DFT results

[HSE06] PdZr2Hf (P4/mmm), Ni_Pd defect, site fraction 1/8 (remark: doubtful: it includes the strain energy of another functional's geometry): substitution energy = 1.08 eV
[r2SCAN+D3(BJ)] Sc6AlN7 (R-3), C substituting for N (next to 6 Sc), 1 in 14: substitution energy = 4.32 eV
[HSE06] RhSrPF (P4/nmm), In_Rh defect, site fraction 1/8: substitution energy = 2.63 eV
[r2SCAN] CoAsTe (P213), Se substituting for As, 1 in 16: substitution energy = 0.09 eV
[r2SCAN+SOC] CoTiSi (P31m), Y_Ti defect, site fraction 1/9: substitution energy = 1.43 eV
[PBEsol] FeVO4 (I-4m2), Zr substituting for V, 1 in 4: substitution energy = -0.13 eV
[HSE06] Sr4As2Te (I41/amd), Se_As defect, site fraction 1/8 (remark: doubtful: it includes the strain energy of another functional's geometry): substitution energy = -0.75 eV
[rev-vdW-DF2] ordered Sr0.5Ca0.5ZnSn (P3m1), Sc_Sr defect, site fraction 1/4 (remark: doubtful: it includes the strain energy of another functional's geometry): substitution energy = 0.86 eV
[r2SCAN+SOC] Y4Mg5Sr (P4/mmm), Lu_Y defect (next to 8 Mg and 6 Y), site fraction 1/16 (remark: doubtful: it includes the strain energy of another functional's geometry): substitution energy = 0.19 eV
[PBEsol] InAsS4 (I-4), Ge_As defect, site fraction 1/5: substitution energy = 0.03 eV
[PBEsol] actinium sesquioxide (P-3m1), N_O defect (6-fold site), site fraction 1/27: substitution energy = 5.34 eV
[SevenNet-0 (machine-learned potential)] IrLa2Ge3 (Fmmm), Pd_Ir defect, site fraction 1/4: substitution energy = -0.39 eV
[SOGGA11] W4Se3Te5 (P3m1), As substituting for Te (site 3 of 5), 1 in 15 (remark: doubtful: it includes the strain energy of another functional's geometry): substitution energy = 0.73 eV
[MACE-MPA-0 (machine-learned potential)] niobium(IV) selenide (P63/mmc), Cu_Nb defect (site 2 of 2), site fraction 1/12 (remark: doubtful: it includes the strain energy of another functional's geometry): substitution energy = 3.30 eV
[vdW-DF2] CrMo2VN4 (P3m1), Ti_V defect, site fraction 1/4 (remark: doubtful: it includes the strain energy of another functional's geometry): substitution energy = -0.99 eV
[r2SCAN+SOC] MoZr2HfN4 (P3m1), Nb_Hf defect, site fraction 1/4 (remark: doubtful: it includes the strain energy of another functional's geometry): substitution energy = 0.84 eV